Computed values

1. AgCu$_{2}$TeS in P2$_{1}$/m, no. 11: r2SCAN meta-GGA unsigned quadrupole coupling constant (QCC) of S 2.90 MHz, highest pure quadrupole resonance frequency of sulfur 1.46 MHz
2. CrThO$_{4}$(IO$_{3}$)$_{2}$ in P2$_{1}$2$_{1}$2$_{1}$, no. 19: r2SCAN meta-GGA unsigned quadrupole coupling constant (QCC) of Th 1740 MHz, highest pure quadrupole resonance frequency of thorium 496 MHz
3. CaMn$_{2}$Al$_{9}$ in P6/mmm, no. 191: r2SCAN meta-GGA unsigned quadrupole coupling constant (QCC) of Mn 13.7 MHz, highest pure quadrupole resonance frequency of manganese 4.06 MHz
4. Y$_{2}$ZnAs in Amm2, no. 38: r2SCAN meta-GGA unsigned quadrupole coupling constant (QCC) of As 40.5 MHz, highest pure quadrupole resonance frequency of arsenic 21.0 MHz
5. LaCuBr4 in C2/c: r²SCAN+rVV10 unsigned quadrupole coupling constant (QCC) of Cu 8.22 MHz, highest pure quadrupole resonance frequency of copper 4.27 MHz
6. Tl2Ba2CaCu2O8 in I4/mmm: r²SCAN+U unsigned quadrupole coupling constant (QCC) of Cu 17.8 MHz, highest pure quadrupole resonance frequency of copper 8.92 MHz
7. Au4ZnIn in P21/m: r2SCAN meta-GGA unsigned quadrupole coupling constant (QCC) of In 76.9 MHz, highest pure quadrupole resonance frequency of indium 12.5 MHz
8. CsZnCrCl$_{6}$ in P312, no. 149: r²SCAN+U+rVV10 unsigned quadrupole coupling constant (QCC) of Zn 1.24 MHz, highest pure quadrupole resonance frequency of zinc 0.372 MHz, EFG tensor eigenvalue V$_{zz}$ for Cr 0.189 ×10²¹ V/m², Cr quadrupolar asymmetry parameter η$_{Q}$ 0.03, unsigned quadrupole coupling constant (QCC) of Cr 0.685 MHz, highest pure quadrupole resonance frequency of chromium 0.343 MHz
9. TaNi$_{7}$As$_{2}$ in I4/mmm, no. 139: r2SCAN meta-GGA unsigned quadrupole coupling constant (QCC) of As 21.0 MHz, highest pure quadrupole resonance frequency of arsenic 10.5 MHz
10. Y2MgHfN in P4/mmm: r2SCAN meta-GGA unsigned quadrupole coupling constant (QCC) of N 1.12 MHz, highest pure quadrupole resonance frequency of nitrogen 0.839 MHz
11. CoRuSb4 in P2/m: r2SCAN meta-GGA unsigned quadrupole coupling constant (QCC) of Co 13.1 MHz, highest pure quadrupole resonance frequency of cobalt 2.76 MHz
12. rubidium lutetium cadmium selenide (RbLuCdSe3) in Cmcm: r²SCAN+rVV10 unsigned quadrupole coupling constant (QCC) of Lu 959 MHz, highest pure quadrupole resonance frequency of lutetium 204 MHz, EFG tensor eigenvalue V$_{zz}$ for Cd -6.90 ×10²¹ V/m², Cd quadrupolar asymmetry parameter η$_{Q}$ 0.22
13. KRhZnH6 in P312: r2SCAN meta-GGA unsigned quadrupole coupling constant (QCC) of H 0.073 MHz, highest pure quadrupole resonance frequency of hydrogen 0.063 MHz
14. CaCuZn$_{3}$ in Cmcm, no. 63: r2SCAN meta-GGA unsigned quadrupole coupling constant (QCC) of Cu 7.28 MHz, highest pure quadrupole resonance frequency of copper 3.96 MHz
15. MnSc$_{2}$HfS$_{6}$ in R3, no. 146: r2SCAN meta-GGA unsigned quadrupole coupling constant (QCC) of Hf 127 MHz, highest pure quadrupole resonance frequency of hafnium 27.1 MHz
16. NiSbSe$_{4}$ in P2/m, no. 10: r²SCAN+rVV10 unsigned quadrupole coupling constant (QCC) of Sb 46.8 MHz, highest pure quadrupole resonance frequency of antimony 12.7 MHz
17. CsMnGa$_{2}$(PO$_{4}$)$_{3}$·2H$_{2}$O in C2/c, no. 15: r²SCAN+U unsigned quadrupole coupling constant (QCC) of Mn 32.3 MHz, highest pure quadrupole resonance frequency of manganese 9.57 MHz, EFG tensor eigenvalue V$_{zz}$ for Ga -1.79 ×10²¹ V/m², Ga quadrupolar asymmetry parameter η$_{Q}$ 0.53, unsigned quadrupole coupling constant (QCC) of Ga 7.41 MHz, highest pure quadrupole resonance frequency of gallium 3.87 MHz
18. RbZr2Se6 in Immm: r²SCAN+rVV10 unsigned quadrupole coupling constant (QCC) of Zr 2.98 MHz, highest pure quadrupole resonance frequency of zirconium 0.859 MHz
19. La$_{4}$CuZnRh$_{2}$O$_{12}$ in P$\bar{1}$, no. 2: r²SCAN+U unsigned quadrupole coupling constant (QCC) of Zn 7.93 MHz, highest pure quadrupole resonance frequency of zinc 2.12 MHz
20. Ca2ScTaO6 in P21/c: r2SCAN meta-GGA unsigned quadrupole coupling constant (QCC) of Sc 3.37 MHz, highest pure quadrupole resonance frequency of scandium 0.661 MHz, EFG tensor eigenvalue V$_{zz}$ for Ta 4.44 ×10²¹ V/m², Ta quadrupolar asymmetry parameter η$_{Q}$ 0.98, unsigned quadrupole coupling constant (QCC) of Ta 340 MHz, highest pure quadrupole resonance frequency of tantalum 65.4 MHz
21. Pd4Pt4Ga in I4/mmm: r2SCAN meta-GGA unsigned quadrupole coupling constant (QCC) of Ga 4.52 MHz, highest pure quadrupole resonance frequency of gallium 2.26 MHz
22. K2CuPu3O12 in P-1: r²SCAN+U unsigned quadrupole coupling constant (QCC) of Cu 52.2 MHz, highest pure quadrupole resonance frequency of copper 26.3 MHz
23. Cs$_{4}$VPo$_{4}$ in P4$_{2}$/nmc, no. 137: r²SCAN+rVV10 unsigned quadrupole coupling constant (QCC) of V 6.66 MHz, highest pure quadrupole resonance frequency of vanadium 1.43 MHz, EFG tensor eigenvalue V$_{zz}$ for Po 22.5 ×10²¹ V/m², Po quadrupolar asymmetry parameter η$_{Q}$ 0.65
24. EuGa2Te4 in Cccm: r²SCAN+rVV10 unsigned quadrupole coupling constant (QCC) of Ga 4.18 MHz, highest pure quadrupole resonance frequency of gallium 2.23 MHz
25. Y$_{2}$AlGe in Amm2, no. 38: r2SCAN meta-GGA unsigned quadrupole coupling constant (QCC) of Ge 15.5 MHz, highest pure quadrupole resonance frequency of germanium 2.58 MHz
26. Pd$_{9}$Zn$_{2}$Sb in P4/mmm, no. 123: r2SCAN meta-GGA unsigned quadrupole coupling constant (QCC) of Sb 15.9 MHz, highest pure quadrupole resonance frequency of antimony 4.77 MHz
27. La$_{2}$MgCo in C2/m, no. 12: r2SCAN meta-GGA unsigned quadrupole coupling constant (QCC) of Co 85.9 MHz, highest pure quadrupole resonance frequency of cobalt 18.0 MHz
28. Ca(SCN)$_{2}$·2H$_{2}$O in Pnma, no. 62: r²SCAN+rVV10 unsigned quadrupole coupling constant (QCC) of O 8.40 MHz, highest pure quadrupole resonance frequency of oxygen 2.30 MHz
29. BaEuH$_{2}$I$_{2}$ in P4mm, no. 99: r²SCAN+rVV10 unsigned quadrupole coupling constant (QCC) of Eu 166 MHz, highest pure quadrupole resonance frequency of europium 49.8 MHz, EFG tensor eigenvalue V$_{zz}$ for H -0.054 ×10²¹ V/m², H quadrupolar asymmetry parameter η$_{Q}$ 0.38, unsigned quadrupole coupling constant (QCC) of H 0.0037 MHz, highest pure quadrupole resonance frequency of hydrogen 0.0031 MHz
30. CoV2Te6 in C2/m: r²SCAN+rVV10 unsigned quadrupole coupling constant (QCC) of V 4.76 MHz, highest pure quadrupole resonance frequency of vanadium 1.01 MHz
31. Pd8Ge2Bi in C2/m: r2SCAN meta-GGA unsigned quadrupole coupling constant (QCC) of Bi 328 MHz, highest pure quadrupole resonance frequency of bismuth 53.8 MHz
32. Rb$_{3}$Mn$_{2}$I$_{2}$Cl$_{5}$ in I4/mmm, no. 139: r²SCAN+U+rVV10 unsigned quadrupole coupling constant (QCC) of I 311 MHz, highest pure quadrupole resonance frequency of iodine 93.4 MHz